DFT results

At the DFT-PBEsol level, Zn2SbI (space group No. 187) (on the lattice of Zn2AsI) shows a mean nearest-neighbour distance of 2.731 Å and a mean Sb-site bond distance (CN = 6) of 2.666 Å.

At the DFT-PBEsol level, bcc gold (remark: doubtful) shows a mean nearest-neighbour distance of 2.805 Å and a mean Au-site bond distance (CN = 8) of 2.805 Å.

According to DFT (r2SCAN), Cu6TaTi (space group No. 25) (+3.6% shear strain between [100] and [001]) has a mean nearest-neighbour distance of 2.525 Å, a minimum first-shell coordination distance d_min of Ti of 2.565 Å and a d_max from Ti to its first coordination shell of 2.753 Å.

At the DFT-PBE level, Y3GaN4 (space group P-43m) (on the lattice of Y3ScN4) shows a mean nearest-neighbour distance of 2.177 Å and a mean Ga-site bond distance (CN = 4) of 2.108 Å.